First-principles data

1. wurtzite GaN (P63mc), Fe on Ga's site next to Si on Ga's site, charge +1, C1 symmetry: r2SCAN meta-GGA mean distance from Si to 4 N neighbours (for the defect's Si) 1.780 Å, net spin moment 5 μB